Calculations on the reaction O-[C6H12BO2]* + MoCl5 → O-MoCl4* + [C6H12BO2]Cl at a full inhibitor layer of pinacolborane (bound by HBpin + H* → BC6H12O2* + H2; 2.8 per nm²) on amorphous SiO2 film surface with an areal OH density of 4.1/nm² (lateral cell area 1.45 nm², under 10 Pa of gas) with transition-state theory on r2SCAN+rVV10 (remark: not checked against measurements; one patch of a glass that a learned potential made; the reference layer relaxed to a lower form; the slab has a lower form; with estimated vibrations) yield a log10 of the net rate per site in s⁻¹, ignoring competing reactions (250 °C) of -15.4, a log10 of the net rate per site in s⁻¹, ignoring competing reactions (400 °C) of -12.1 and a log10 of the net rate per site in s⁻¹, ignoring competing reactions (550 °C) of -10.0.

With transition-state theory on optB88-vdW//r2SCAN+rVV10, we obtain for the reaction N-H* + Ru(EtCp)(NC4H4) → N-Ru(EtCp)* + pyrrole (Ru(EtCp)(NC4H4) = (ethylcyclopentadienyl)(pyrrolyl)ruthenium) on amorphous Si3N4 with 4.3 NH2 and 4.3 NH per nm² (1.16 nm² cell, gas at 10 Pa) (remark: r2SCAN+rVV10 missed its lab check on sticking probabilities; its edge-sharing tetrahedra may be unusually reactive; one patch of a glass that a learned potential made; the slab has a lower form) a log10 of the net rate per site in s⁻¹, ignoring competing reactions (150 °C) of -10.4, a log10 of the net rate per site in s⁻¹, ignoring competing reactions (250 °C) of -7.7, a log10 of the net rate per site in s⁻¹, ignoring competing reactions (350 °C) of -5.9 and a log10 of the net rate per site in s⁻¹, ignoring competing reactions (450 °C) of -4.6.

Calculations on the reaction Mo(NtBu)2(NMe2)2 → Mo(NtBu)2(NMe2)* + NMe2* (Mo(NtBu)2(NMe2)2 = bis(tert-butylimido)bis(dimethylamido)molybdenum) at a full inhibitor layer of ethanol (bound by EtOH → C2H5O* + ½ H2; 6.7 per nm²) on clean (110) facet of W (lateral cell area 1.48 nm², under 10 Pa of gas) with transition-state theory on rev-vdW-DF2//r2SCAN+rVV10 (remark: not checked against measurements; a higher saddle may lie on the way; a product has no bond to the surface, and might desorb; an unconfirmed saddle; the inhibitors move aside, over an unknown barrier; with estimated vibrations) yield a log10 of the net rate per site in s⁻¹, ignoring competing reactions (150 °C) of -49.5, a log10 of the net rate per site in s⁻¹, ignoring competing reactions (250 °C) of -41.3 and a log10 of the net rate per site in s⁻¹, ignoring competing reactions (350 °C) of -35.7.

Calculations on the reaction [C2H5O]* + MoCl5 → Cl* + [C2H5O]MoCl4 at a full inhibitor layer of ethanol (bound by EtOH + OH* → C2H5O* + H2O; 5.9 per nm²) on amorphous HfO2 film surface with an areal OH density of 6.7/nm² (lateral cell area 1.19 nm², under 10 Pa of gas) with transition-state theory on r2SCAN+rVV10 (remark: not checked against measurements; an unconfirmed saddle; one patch of a glass that a learned potential made; with estimated vibrations) yield a log10 of the net rate per site in s⁻¹, ignoring competing reactions (250 °C) of -6.5, a log10 of the net rate per site in s⁻¹, ignoring competing reactions (400 °C) of -5.5 and a log10 of the net rate per site in s⁻¹, ignoring competing reactions (550 °C) of -4.8.

Calculations on the reaction HfCp(NMe2)3 → C11H22HfN3* + H* (by C-H scission; HfCp(NMe2)3 = (cyclopentadienyl)tris(dimethylamido)hafnium) at a full inhibitor layer of hexanethiol (bound by HexSH → C6H13S* + ½ H2; 6.1 per nm²), less one molecule per cell, on clean (111) facet of Cu (lateral cell area 1.48 nm², under 10 Pa of gas) with transition-state theory on r2SCAN+rVV10 (remark: not checked against measurements; a lower path may exist; a surface atom is drawn up, over an unknown barrier; from a constrained structure, not a true saddle; the final products' energy is unknown; with estimated vibrations) yield a log10 of the net rate per site in s⁻¹, ignoring competing reactions (150 °C) of -46.8, a log10 of the net rate per site in s⁻¹, ignoring competing reactions (250 °C) of -38.3 and a log10 of the net rate per site in s⁻¹, ignoring competing reactions (350 °C) of -32.6.

With transition-state theory on r2SCAN+rVV10, we obtain for the reaction [C4H7O2]* + MoO2Cl2 → Cl* + [C4H7O2]MoO2Cl* at a full inhibitor layer of butanoic acid (bound by nPrCOOH + OH* → C4H7O2* + H2O; 4.5 per nm²) on amorphous Al2O3 film surface with an areal OH density of 7.2/nm² (lateral cell area 1.11 nm², under 10 Pa of gas) (remark: not checked against measurements; an unconfirmed saddle; in the adsorbed product the ligand only bridges to the surface; one patch of a glass that a learned potential made; the product can fall back, so it assumes a further step that takes 1 s; the slab has a lower form; with estimated vibrations) a log10 of the net rate per site in s⁻¹, ignoring competing reactions (250 °C) of -18.2, a log10 of the net rate per site in s⁻¹, ignoring competing reactions (400 °C) of -17.1 and a log10 of the net rate per site in s⁻¹, ignoring competing reactions (550 °C) of -16.4.

With transition-state theory on rev-vdW-DF2//r2SCAN+rVV10, we obtain for the reaction [C2H6N]* + Ru(tmm)(CO)3 → [C2H6N]Ru(tmm)(CO)2* + CO (Ru(tmm)(CO)3 = tricarbonyl(trimethylenemethane)ruthenium) at a full inhibitor layer of bis(dimethylamino)dimethylsilane (bound by SiMe2(NMe2)2 → SiC4H12N* + C2H6N*; 1.1 per nm²) on TiN(100) (clean surface) (lateral cell area 1.78 nm², under 10 Pa of gas) (remark: not checked against measurements; its electronic state is in doubt; other bonds change too; with estimated vibrations) a log10 of the net rate per site in s⁻¹, ignoring competing reactions (150 °C) of -20.1, a log10 of the net rate per site in s⁻¹, ignoring competing reactions (250 °C) of -16.2 and a log10 of the net rate per site in s⁻¹, ignoring competing reactions (350 °C) of -13.5.

Calculations on the reaction SiH3(NiPr2) → SiH2(NiPr2)* + H* (SiH3(NiPr2) = (diisopropylamino)silane) at a full inhibitor layer of aniline (bound by aniline → C6H6N* + ½ H2; 1.9 per nm²) on clean (0001) facet of Ru (lateral cell area 1.57 nm², under 10 Pa of gas) with transition-state theory on optB88-vdW//r2SCAN+rVV10 (remark: not checked against measurements; assumes that the H is carried off; with estimated vibrations) yield a log10 of the net rate per site in s⁻¹, ignoring competing reactions (150 °C) of 4.3, a log10 of the net rate per site in s⁻¹, ignoring competing reactions (250 °C) of 4.3 and a log10 of the net rate per site in s⁻¹, ignoring competing reactions (350 °C) of 4.3.

Calculations on the reaction Hf(NMe2)4 → Hf(NMe2)3* + NMe2* (Hf(NMe2)4 = tetrakis(dimethylamido)hafnium) at a full inhibitor layer of butylphosphonic acid (bound by BuPO3H2 → PC4H10O3* + ½ H2; 5.9 per nm²), less one molecule per cell, on clean (110) facet of Mo (lateral cell area 1.54 nm², under 10 Pa of gas) with transition-state theory on rev-vdW-DF2//r2SCAN+rVV10 (remark: not checked against measurements; a structure isn't fully relaxed; a surface atom is drawn up, over an unknown barrier; from a constrained structure, not a true saddle; the final products' energy is unknown; the inhibitors move aside, over an unknown barrier; the reference layer relaxed to a lower form; with estimated vibrations) yield a log10 of the net rate per site in s⁻¹, ignoring competing reactions (150 °C) of -115.5, a log10 of the net rate per site in s⁻¹, ignoring competing reactions (250 °C) of -94.6 and a log10 of the net rate per site in s⁻¹, ignoring competing reactions (350 °C) of -80.4.